SrPtWO6 (P312); hybrid DFT (HSE06); calculated smallest direct gap: 3.485 eV
Al2PSb (R3m), under 4 GPa pressure; SOGGA11-X; calculated E_gap: 2.60 eV